compound	space group	theory	result
In5GaP5As	No. 25	r²SCAN	a-axis lattice constant 4.141 Å; length of lattice vector b 4.141 Å; cell parameter along the c axis 17.63 Å
ordered Si1.5Ge0.5C	No. 36	HSE	E_form 0.07 eV atom⁻¹